Au₄Zr₃ (No. 139) was studied in DFT-r2SCAN, where its average Zr Bader charge equals 1.37 e and its average Au Bader charge equals -0.99 e. Within DFT-r2SCAN, AuPdS₂ (No. 166) is found to have a free-carrier plasma frequency of 3.21 eV, a square root of the mean-square Fermi velocity of 3.75 ×10⁵ m/s, a ρ_0λ product of 20.1 ×10⁻¹⁶ Ω m², a lowest free-carrier plasma energy of 3.08 eV, a largest intraband plasma frequency of 3.47 eV and a ρλ product along the best axis of 16.7 ×10⁻¹⁶ Ω m². Ni₉O₁₀Zn (No. 2) was studied in r2SCAN+U, where its ΔE_hull equals 13 meV atom⁻¹ and its ρ_calc equals 6.80 g/cm3. Br₂GdLaO₂ (No. 99) was studied in r2SCAN+rVV10, where its in-plane (ab) electron effective mass equals 46 m_e and its effective electron mass in the c direction equals 47 m_e. BiCrS₂ (No. 11) was studied in r2SCAN+rVV10, where its average atomic basin volume of bismuth from Bader analysis equals 30.3 Å^3, its average atomic basin volume of chromium from Bader analysis equals 9.4 Å^3 and its average atomic basin volume of sulfur from Bader analysis equals 23.2 Å^3. Ge₂O₇V₂ (No. 15) was studied in DFT-HSE06, where its theoretical direct band gap equals 3.47 eV. GaNaO₈Se₂ (No. 12) was studied in DFT-r2SCAN, where its average Na Bader charge equals 0.91 e, its average Ga Bader charge equals 2.11 e, its average Se Bader charge equals 3.01 e and its average O Bader charge equals -1.13 e. Within DFT-r2SCAN, BaPd2Au3 (P6/mmm) is found to have a Ba 5d contribution to N(E_F) in states per eV per Ba atom of 0.21, a Pd 4d contribution to N(E_F) in states per eV per Pd atom of 0.14 and an Au 5d contribution to N(E_F) in states per eV per Au atom of 0.067. Within DFT-r2SCAN, Pt₆SbTi (No. 123) is found to have a per-atom electron population of the occupied Sb(5p) states of 3.2 and an antimony 5p band centre (filled states only, Fermi level at zero) of -5.77 eV. Within r2SCAN+rVV10, Ag₂CdCl₆ (No. 14) is found to have a total magnetic moment per atom of 0.0 μ_B/atom. AsHg₃I₃ (No. 6) was studied in r2SCAN+rVV10, where its minimum Hg–As interatomic distance equals 2.51 Å and its minimum Hg–I interatomic distance equals 2.73 Å. AgCsKP (No. 11) was studied in r2SCAN with spin–orbit coupling, where its valence-band spin splitting Δ_v equals 0.00 meV, its linear-in-k valence-band spin-splitting parameter equals 0.00 eV Å, its spin-splitting energy ΔE (CB) equals 0.00 meV and its conduction band spin splitting parameter α_c equals 0.00 eV Å. Within DFT-r2SCAN, Ni2MnGe (P4/mmm) is found to have a per-atom electron population of the occupied Ge(4p) states of 3.2 and a germanium 4p band centre (filled states only, Fermi level at zero) of -4.77 eV. Within DFT-r2SCAN, Co₂Si₂Sr (No. 63) is found to have a Sr 4d contribution to N(E_F) in states per eV per Sr atom of 0.038, a Co 3d contribution to N(E_F) in states per eV per Co atom of 0.13 and a Si 3p contribution to N(E_F) in states per eV per Si atom of 0.048. Ba₃Mg₇Sn₄ (No. 12) was studied in DFT-r2SCAN, where its average atomic basin volume of barium from Bader analysis equals 29.5 Å^3, its average atomic basin volume of magnesium from Bader analysis equals 14.3 Å^3 and its average atomic basin volume of tin from Bader analysis equals 55.5 Å^3. C12H8S4 (P-1) was studied in r2SCAN with spin–orbit coupling, where its valence-band spin splitting Δ_v equals 0.00 meV, its linear-in-k valence-band spin-splitting parameter equals 0.00 eV Å, its spin-splitting energy ΔE (CB) equals 0.00 meV and its conduction band spin splitting parameter α_c equals 0.00 eV Å.